Simulation summary

r²SCAN+rVV10 run on IrNi3Ta2 [R-3m] (remark: doubtful: the average over energy may be far from the value at the Fermi level itself, and can even change the other way) finished: D(E) averaged from about 0.2 eV below to about 0.2 eV above EF = 1.019 states/eV per atom
TM run on C2NbTa2 [C2/c] finished: D(E) averaged from about 0.2 eV below to about 0.2 eV above EF = 0.368 states/eV per atom
HSE06 hybrid DFT run on AsNbPTa [Pmm2] finished: D(E) averaged from about 0.2 eV below to about 0.2 eV above EF = 0.081 states/eV per atom, polycrystalline shear modulus in the Voigt-Reuss-Hill approximation = 115.8 GPa, E_VRH = 291.5 GPa, Poisson's ratio (Hill) = 0.259, polycrystalline longitudinal sound velocity = 6.088 km s⁻¹, S-wave velocity of the polycrystalline material = 3.472 km s⁻¹
MS1 run on L12 VNi3 [Pm-3m] finished: D(E) averaged from about 0.2 eV below to about 0.2 eV above EF = 0.881 states/eV per atom, mean Fermi velocity ⟨vF⟩ = 2.034 10⁵ m/s, spin polarization near EF = 89.33 %, max. atomic spin moment ms = 1.101 μ_B
rSCAN run on AlH6Y [R-3m] finished: D(E) averaged from about 0.2 eV below to about 0.2 eV above EF = 0.026 states/eV per atom
LDA (VWN) run on CaNiRh [Imma] finished: D(E) averaged from about 0.2 eV below to about 0.2 eV above EF = 0.782 states/eV per atom
SCAN run on AgAs [P-3m1] finished: D(E) averaged from about 0.2 eV below to about 0.2 eV above EF = 0.381 states/eV per atom, mean Fermi velocity ⟨vF⟩ = 7.404 10⁵ m/s
GGA-PBEsol run on Al2IrPt2 [P-3m1], at 5 gigapascals finished: D(E) averaged from about 0.2 eV below to about 0.2 eV above EF = 0.233 states/eV per atom
GGA-PBEsol run on AgNi4 [R-3m], at the lattice parameters of Pd4Ag finished: D(E) averaged from about 0.2 eV below to about 0.2 eV above EF = 1.828 states/eV per atom, spin polarization near EF = -78.96 %, max. atomic spin moment ms = 0.748 μ_B
GGA-PBEsol run on Ge3Nb2 [I4/mmm], at the lattice parameters of W2Ge3 finished: D(E) averaged from about 0.2 eV below to about 0.2 eV above EF = 0.496 states/eV per atom, polarization-averaged intraband plasma energy = 4.189 eV, intraband plasma frequency ωp (E ∥ ab) = 3.605 eV, unscreened plasma frequency along c = 5.163 eV, ρ0λ averaged over transport directions = 14.95 10⁻¹⁶ Ω m², bulk resistivity × MFP, basal plane = 17.82 10⁻¹⁶ Ω m²
HSE06 hybrid DFT run on CaSi3Zn [I4mm] finished: D(E) averaged from about 0.2 eV below to about 0.2 eV above EF = 0.241 states/eV per atom
HSE06 hybrid DFT run on HfInTiZn [P4mm], +2.4% (001) biaxial strain, out-of-plane dimension fixed finished: D(E) averaged from about 0.2 eV below to about 0.2 eV above EF = 0.802 states/eV per atom, mean Fermi velocity ⟨vF⟩ = 2.971 10⁵ m/s, ΔE vs. the undeformed cell = 15.44 meV atom⁻¹, mean in-plane stress σ∥ (positive = tensile) = 5.187 GPa
HSE06 hybrid DFT run on AlCuIrRu [F-43m] finished: D(E) averaged from about 0.2 eV below to about 0.2 eV above EF = 0.904 states/eV per atom, mean Fermi velocity ⟨vF⟩ = 4.284 10⁵ m/s
HSE06 hybrid DFT run on GaGeMg2 [Amm2] finished: D(E) averaged from about 0.2 eV below to about 0.2 eV above EF = 0.145 states/eV per atom
WC run on Cu3Hg2S3Te2 [R3m] finished: D(E) averaged from about 0.2 eV below to about 0.2 eV above EF = 0.619 states/eV per atom
GGA-PBEsol run on Ir7Rh2 [P-31m] finished: D(E) averaged from about 0.2 eV below to about 0.2 eV above EF = 0.997 states/eV per atom, polycrystalline shear modulus in the Voigt-Reuss-Hill approximation = 230.2 GPa, E_VRH = 571.3 GPa, elastic modulus C11 = 701.5 GPa, elastic modulus C12 = 216.5 GPa, elastic modulus C13 = 186.1 GPa
HSE06 hybrid DFT run on AgGeY [P6_3mc] finished: D(E) averaged from about 0.2 eV below to about 0.2 eV above EF = 0.095 states/eV per atom
r²SCAN+SOC run on AgPt5 [C2/m] finished: D(E) averaged from about 0.2 eV below to about 0.2 eV above EF = 1.123 states/eV per atom
r2SCAN meta-GGA run on Ru3Ta4W [I4/mmm] finished: D(E) averaged from about 0.2 eV below to about 0.2 eV above EF = 0.755 states/eV per atom
GGA-PBEsol run on Fe6ZnSi [P4/mmm] (remark: doubtful: it relaxed to a cell whose proportions differ from the given one's by over 8%) finished: D(E) averaged from about 0.2 eV below to about 0.2 eV above EF = 0.835 states/eV per atom, spin polarization near EF = -23.87 %, max. atomic spin moment ms = 2.490 μ_B
SCAN run on XA-type CoFe2Si finished: D(E) averaged from about 0.2 eV below to about 0.2 eV above EF = 0.322 states/eV per atom, mean Fermi velocity ⟨vF⟩ = 4.837 10⁵ m/s, spin polarization near EF = 70.77 %, max. atomic spin moment ms = 2.778 μ_B
GGA-PBEsol run on CGe4Sn3 [P3m1], at 1.5 gigapascals finished: D(E) averaged from about 0.2 eV below to about 0.2 eV above EF = 0.132 states/eV per atom
HSE06 hybrid DFT run on AlNb2Sb3 [P-4m2] finished: D(E) averaged from about 0.2 eV below to about 0.2 eV above EF = 0.186 states/eV per atom
DFT-LDA run on Fe2Mn [Cmcm], +2.4% biaxial strain parallel to (100) finished: D(E) averaged from about 0.2 eV below to about 0.2 eV above EF = 1.279 states/eV per atom